Computed values

C₁₀H₁₁ClN₃O₄P in P1̄, No. 2 was studied in r2SCAN+rVV10, where its hole mass 3° off the a-axis equals 6.8 mₑ and its hole effective mass at 4° from the b axis equals 42 mₑ.